Computed values

B$_{3}$AlN$_{3}$As in Cm by MACE-MPA-0 (machine-learned potential) -> Debye temperature Θ$_{D}$ from the average sound velocity 761.2 K
Zr$_{2}$Ti$_{2}$PbGa in I4mm by DFT-PBEsol -> volume 19.6 Å³ per atom
HfTiN$_{2}$O in I4mm, -1.6% (110) biaxial strain by DFT-PBEsol -> volume 15.1 Å³ per atom
Ge2PtS2Te in P3m1 by DFT-HSE06 -> enthalpy of formation -0.03 eV atom⁻¹
In$_{2}$Ga$_{4}$P$_{3}$Bi$_{3}$ in P3m1 by PET-OMat-S (machine-learned potential) -> min. optical phonon freq. at Γ (imag. as negative) 16.88 cm-1
MgZn$_{2}$F$_{6}$ in P$\bar{3}$1m by vdW-DF-cx -> elastic constant C$_{13}$ 76.73 GPa, elastic constant C$_{33}$ 114.0 GPa, elastic constant C$_{44}$ 56.06 GPa, ν$_{H}$ 0.318, polycrystalline longitudinal elastic wave velocity v$_{l}$ 5.916 km s⁻¹, transverse elastic wave velocity in the polycrystal 3.057 km s⁻¹
ScGaN2 in P4/nmm, on the lattice of ScAlN2 by B1WC -> calculated minimum direct band gap 1.376 eV
ZrNbCN in P4/mmm by WC -> enthalpy of formation -1.24 eV atom⁻¹
GaAlNAs in P3m1 by DFT-HSE06 -> volume 16.2 Å³ per atom
Ba$_{2}$ZrPbO$_{6}$ in Fm$\bar{3}$m by DFT-r2SCAN -> ε$_{s}$ 37.1
In$_{3}$Ga$_{2}$P$_{4}$As in Imm2 by DFT-PBEsol -> polycrystalline longitudinal elastic wave velocity v$_{l}$ 4.995 km s⁻¹, transverse elastic wave velocity in the polycrystal 2.778 km s⁻¹, Debye temperature Θ$_{D}$ from the average sound velocity 320.7 K
Ba4FeCuO6 in C2/m by DFT-r2SCAN -> density ρ 6.034 g/cm3, a 5.773 Å, unit-cell parameter c 5.771 Å, lattice parameter β (conventional cell) 98.51 deg
MnCu$_{2}$Ga in Fm$\bar{3}$m by DFT-PBEsol (remark: without LO-TO splitting) -> maximum zone-center phonon frequency (no LO-TO splitting) 234 cm-1
CdGaSbTe in R3m by DFT-PBEsol (remark: without LO-TO splitting) -> maximum zone-center phonon frequency (no LO-TO splitting) 209 cm-1
ZnCo$_{3}$Ge$_{2}$ in P6/mmm by MACE-MPA-0 (machine-learned potential) (remark: without LO-TO splitting) -> maximum zone-center phonon frequency (no LO-TO splitting) 300 cm-1
HfNbTi2N4 in I4/mmm by DFT-PBEsol -> bulk modulus B$_{0}$ 301 GPa